Calculated properties

a 6-atom Ag cluster on bare Ti-terminated TiN(111) (most stable 3D or vertical isomer) was studied in DFT-PBEsol (remark: the slab's magnetism may be an artefact), where its shortest Ag-Ag distance within the cluster equals 2.75 Å, its shortest distance to a surface Ti atom equals 2.65 Å, its net Bader charge on the cluster equals -2.75 e, its net Hirshfeld spin moment on the cluster equals 0.0 μB and its adhesion energy against the free cluster frozen in this shape (positive if bound) equals 10.94 eV.